crystal  space group  case  functional  result
MgSc3In2  -  (10-10)-oriented film, film thickness ~9 Å, {211}-oriented with respect to the parent cubic axes, Pb in place of the outermost In  HSE06  density of states N(E) averaged over approximately EF ± 0.2 eV 0.621 states/eV per atom
monoclinic Y3Fe2Ge7  No. 10  neutral missing Fe atom, 24-atom cell, μi = μi(pure element)  PBEsol  formation energy E_f 0.89 eV
tetragonal SrZrPd2  No. 123  (110)-oriented surface, 9.6 Å thick layer  HISS  calculated band gap 0.00 eV
Sr2CuGaO3S  P4/nmm  (100) surface, 7.7 Å film  HSE12  ionization energy 4.13 eV
YTe2  P4/nmm  (100) surface, 15.3 Å film  PBEsol  calculated band gap 0.00 eV
monoclinic Ta2Nb2MoSe10  No. 8  Bi at the Se position (site 8 of 10), on 1 of 30 sublattice sites  r2SCAN+D3(BJ)  density of states N(E) averaged over approximately EF ± 0.4 eV 0.538 states/eV per atom
cubic Nb6IrSn  No. 200  As at the Sn position, on 1 of 4 sublattice sites  r²SCAN  substitutional energy -0.67 eV
monoclinic ZrNbSn2Te8  No. 6  -  LDA  calculated band gap 0.00 eV